Calculated properties

| Crystal | Space group | System | Method | Remark | Result |
|---|---|---|---|---|---|
| VTe2 (vanadium telluride) | P-6m2, no. 187 | +2% (0001) biaxial strain | HSE | - | calculated band gap 0.0 eV |
| Mn2As | P4/nmm | +2% uniaxial strain along [100] | PET-OMat-S (machine-learned potential) | - | lowest optical phonon at the zone centre (negative if imaginary) 58.09 cm⁻¹ |
| CdSiN2 | I-42d | at 10 GPa | DFT-LDA | without LO-TO splitting | highest zone-center phonon frequency 959 cm⁻¹ |
| Rb2NaInBr4 (rubidium sodium indium bromide) | P2/m, no. 10 | - | MACE-MPA-0 (machine-learned potential) | - | bulk modulus 15 GPa |
| intermetallic RuRh2Pt | I-4m2, no. 119 | uniaxial [001] strain of +0.5% | PET-OMat-S (machine-learned potential) | - | lowest optical phonon at the zone centre (negative if imaginary) 145.9 cm⁻¹ |
| Ba2LuVO6 (barium lutetium vanadium oxide) | Fm-3m, no. 225 | - | PET-OMAD-S (machine-learned potential) | - | lowest optical phonon at the zone centre (negative if imaginary) 51.86 cm⁻¹ |
| h-BN | P63/mmc, no. 194 | +1.5% strain along the [1-100] axis, no transverse cell relaxation | rVV10 | - | lowest optical phonon at the zone centre (negative if imaginary) 47.30 cm⁻¹ |
| YAgSSe | R-3m, no. 166 | - | DFT-LDA | doubtful: it includes the strain energy of another functional's geometry | formation energy -1.3 eV per atom |